First-principles data

Calculations on BiCl3 (space group Cmcm) with r²SCAN+rVV10 yield a total magnetic moment per atom of 0.00 μ_B/atom.

With r²SCAN, we obtain for boron trichloride (BCl₃) (space group P6₃/m, no. 176) a total magnetic moment per atom of 0.00 μ_B/atom.